First-principles data

AlN, Au(Al) center, charge -1, spin 1/2, about C3v symmetry, nucleus: N with 4 Al at 1.88 to 1.91 Å, 4.78 Å from the atom with the most spin, mean of 3 alike / HSE06 hybrid DFT / a_iso(¹⁴N) 2.39 MHz / nitrogen-14 anisotropic hyperfine parameter (A∥ − a)/2 0.81 MHz / ¹⁴N quadrupole coupling constant e²qQ/h -0.14 MHz / EFG asymmetry (Vxx − Vyy)/Vzz 0.69 / Voronoi atomic spin population ρ 0.014 electrons / local s-channel spin population (PAW-sphere projection) 0.001 electrons
one Bi adatom at the triangular-microfaceted B step of the Pt(111) surface / transition-state theory on PBEsol (remark: the same calculation in r2SCAN+rVV10 missed its lab check on barriers; the prefactor is assumed, and may be tenfold off) / step-down rate per path via exchange with a step-edge atom at 25 °C 0.19 s⁻¹ / step-down rate per path via exchange with a step-edge atom at 100 °C 75 s⁻¹ / step-down rate per path via exchange with a step-edge atom at 250 °C 70000 s⁻¹ / step-down rate per path via exchange with a step-edge atom at 400 °C 3.1e+06 s⁻¹
interstitial C near SiO2 on the (0001)/(000-1) faces of 4H-SiC, model 3, 5.0 Å inside the a-SiO2 layer, measured from interface 2 with the C-face (000-1) of 4H-SiC, charge +2: bonded to 1 O + 1 Si, charge -2: bonded to 1 O + 2 Si / HSE06 hybrid DFT (remark: one site in one model; this method missed its lab check) / A_iso(C-13) at the site of maximum spin density, q = -1 50.3 MHz
Hf(NH3)F4* → Hf(NH2)F4* + H* on Hf/N-terminated HfN(100) / rev-vdW-DF2 (remark: this method missed its lab check) / forward barrier Ea,fwd, referenced to the adsorbed reactant 1.08 eV